Calculated properties

| Formula | Symmetry | Case | Method | Result |
|---|---|---|---|---|
| Sb2TiV5 | #115 | - | r2SCAN+D3(BJ)+SOC | density of states within about 0.4 eV of the Fermi level 0.999 states/eV per atom |
| Mg2Pd4In3 | P-3m1 | Ni substituting for Pd (14-fold site), 1 in 16 | PBEsol | density of states within about 0.4 eV of the Fermi level 0.368 states/eV per atom |
| ordered PtS0.5SeTe0.5 | #8 | point defect Sb_Te (site 2 of 2), 25% Sb | MS0 | density of states within about 0.4 eV of the Fermi level 0.180 states/eV per atom |
| Ba2Pt2Ga2SnPbGe2 | C2 | - | LAK | density of states within about 0.4 eV of the Fermi level 0.355 states/eV per atom |
| gamma AlTi | - | point defect Pb_Ti, 1 in 16 | HSE06 | density of states within about 0.4 eV of the Fermi level 0.535 states/eV per atom |
| Ge3NiPd4Pt | #1 | neutral point defect Pt_Ge (site 3 of 3), 27-atom cell | r2SCAN | density of states within about 0.4 eV of the Fermi level 0.439 states/eV per atom |
| AlAu2BaSn | #129 | neutral point defect V_Sn, 30-atom cell | r2SCAN | density of states within about 0.4 eV of the Fermi level 0.448 states/eV per atom |
| Ba3Fe2LaO9 | #164 | neutral point defect V_Ba (9-fold site), 30-atom cell | LDA+U | density of states within about 0.4 eV of the Fermi level 0.363 states/eV per atom; spin polarisation near the Fermi level 17.97 %; net spin moment of the cell 12.32 μB; largest spin moment on one atom 2.928 μB |